Computed values

## amorphous 4:1:1 indium-gallium-zinc oxide, O atom (bonded to 3 In and 1 Zn at 2.05 to 2.19 Å), quenched sample no. 3, free of defects
r²SCAN results
remark: such values missed their lab check; a learned potential made the glass
quadrupole coupling C_Q of ¹⁷O: -2.74 MHz
field-gradient asymmetry η: 0.84

## low-density amorphous InGaZnO4 (5.24 g/cm³), Zn atom (neighbours O at 1.91, 1.96, 2.00 and 2.29 Å; nearest metal Zn at 2.97 Å; 1.93 Å from the defect) at an O vacancy (charge +2; the missing O was bonded to 1 Ga and 2 Zn; nearest metals Zn at 1.9 Å, Zn at 2.0 Å, Ga at 2.2 Å, Zn at 3.3 Å and Ga at 3.5 Å)
r2SCAN ΔSCF results
remark: not checked against measurements; a learned potential made the glass; without the cell's charged background, about 0.2 eV higher per unit of positive charge
core-level Zn 2p binding-energy shift (relative to its element's mean in the defect-free film): 0.52 eV

## Ge on Ta's site in amorphous TaN, mean over sites
RPBE on r2SCAN geometries results
remark: not checked against measurements; a learned potential made the glass; some hops don't start from their lowest state; some hops end in hardly any well; the glass settled further at some sites; sites were chosen for an easy hop of the host's atom
barrier to hop into a neighbouring Ta vacancy: 0.37 eV

## T-phase (P42/nmc) HfO2 (001) film with 6 layers of metal ions and vacuum on both sides, reference cell for hkl: 3.6 × 3.6 × 5.2 Å, adsorbate loading per face: 2 NH3 per 25 Å²
HSE06 on r2SCAN+rVV10 geometries results
remark: not checked against measurements; it may have no barrier to the lower form; sensitive to the arrangement of H; only metastable; the k-mesh can miss a band edge
ionisation energy (mean of both faces): 4.99 eV

## AlMe2Cl adsorbate on pristine Ta(110), coverage 0.81 per nm², reacted: split into AlC2H5 (on Ta), H (on Ta) and Cl (on Ta), 1 Al-Cl and 1 C-H bonds opened
r2SCAN+rVV10 results
remark: this method missed its lab check; counts from the monomer, though the vapour can be largely dimers; other products may be lower
reactive adsorption energy from the gas (negative if exothermic): -4.14 eV

## isolated Cu adatom at an Al-alloyed A-type step edge on Cu(111) (Al in alternate edge sites)
transition-state theory on r2SCAN+rVV10 results
remark: this method missed its lab check on barriers; the added element's arrangement is assumed
rate per path of descending the step by a hop (25 °C): 48000 s⁻¹
rate per path of descending the step by a hop (100 °C): 1.7e+06 s⁻¹
rate per path of descending the step by a hop (250 °C): 9.7e+07 s⁻¹
rate per path of descending the step by a hop (400 °C): 9.1e+08 s⁻¹

## gaseous AsEt, name: ethylarsenic
ωB97M-V//ωB97X-D3(BJ) results
As 4p share of the extra electron's orbital in the relaxed anion: 93 %
root-mean-square radius of the extra electron's orbital in the relaxed anion: 1.9 Å

## oxygen interstitial (O_i) in amorphous In-Ga oxide with In:Ga = 1:2, at a site where it rests at charge 0 as a peroxide ion, with O bonded to Ga at 1.82 Å, and O bonded to Ga at 1.81 Å, Ga at 2.22 Å
DD-PBE0 results
remark: a learned potential made the glass; not checked against measurements, and a related check on crystals missed; a single hole may be bound too weakly; one site in one model; includes a lasting rearrangement of the glass; a lower form of another sort isn't counted
effective correlation energy U: -1.47 eV

## freestanding (101)-oriented ZrO2 thin film 3 cation layers thick, cut from the ferroelectric orthorhombic Pca2_1 phase, polar axis [001], no adsorbates, faces labeled by the initial (as-cut) polarization direction
r2SCAN+rVV10 results
remark: not checked against measurements; the film left that phase as it relaxed, and what it became depends on the search
mean bond length of O bound to 2 cations (at the polarization's positive face): 2.00 Å
mean Bader charge of O bound to 2 cations (at the polarization's positive face): -1.24 e
mean bond length of O bound to 3 cations (at the polarization's positive face): 2.15 Å
mean Bader charge of O bound to 3 cations (at the polarization's positive face): -1.33 e

## Si–N bond rupture upon H2SO4 attack on the silicon nitride model compound Si(NHSiH3)3-NH2 in aqueous media, 3 additional explicit water molecules, 1 M preassociated etchant, alternative associative pathway, not the lowest path found
LC-ωPBE-D3(BJ)/SMD//B3LYP-D4 results
remark: this method missed its lab check; rough, as a constrained structure stands in for a saddle; ωB97M-V's Si-N barriers are far below those from measured etch rates
Gibbs energy barrier at 25 °C (largest rise from the reactants or any minimum reached first): 49.3 kJ/mol

## the reaction AlCl3* + CuCl* → AlCl4* + Cu* on Al-terminated θ-CuAl2(001)
r2SCAN+rVV10//rev-vdW-DF2 results
remark: the same calculation in rev-vdW-DF2 missed its lab check; the surface itself rearranges
activation barrier from the separately adsorbed reactants: 0.70 eV

## oxygen vacancy (V_O) in the vicinity of the HfO2/Si(001) interface, 6.6 Å into the amorphous HfO2 from interface 2, the lower (001) face of Si against HfO2, at a site bonded to 3 Hf, Fermi level at the VBM of Si, against O2 molecules
HISS results
remark: one site in one model; not checked against measurements
formation energy (charge +1): 5.25 eV
formation energy (charge 0): 6.57 eV